Simulation summary

Compound; Symmetry; Case; Functional; Remark; Result
Ba2Cu2CoO2Se2; I4/mmm; -; r²SCAN; doubtful: the run may have ended in a false, metastable or unconverged electronic or spin state; lowest ω_opt(Γ) (< 0 if imaginary) 32.53 cm-1
Ca3YLu2Ir6; Cmmm; -; vdW-DF-cx; doubtful: it includes the strain energy of another functional's geometry; formation energy -0.54 eV/atom
Be3CdZn2Te6; No. 156; -; PET-OMat-S (machine-learned potential); -; "lowest ω_opt(Γ) (< 0 if imaginary) 24.00 cm-1; average κL at 300 K 4.747 W/(m·K); phonon thermal conductivity perpendicular to the c-axis at 300 K 6.012 W/(m·K); κL along the c axis at 300 K 2.217 W/(m·K); mean κ_lat of the monoisotopic crystal at T = 300 K 4.982 W/(m·K)"
Sr2Ag2Al; No. 71; -; GGA-PBEsol; -; incompressibility 43 GPa
InGa4PAs4; No. 160; +1.5% biaxial strain in the (0001) plane, other dimensions held; r2SCAN+D4; -; calculated min. direct gap 0.481 eV
K2Ag2Cd2SeS3; No. 1; -; optB88-vdW; -; cell volume per atom 26.2 A^3/atom
TaNb2Au6Pb3; Cmmm; -; DFT-LDA; -; calculated band gap 0.00 eV
Cu2ZnPbS4; No. 121; -; r²SCAN; doubtful; "average κL at 300 K 7.075 W/(m·K); phonon thermal conductivity perpendicular to the c-axis at 300 K 7.666 W/(m·K); mean κ_lat of the monoisotopic crystal at T = 300 K 7.132 W/(m·K)"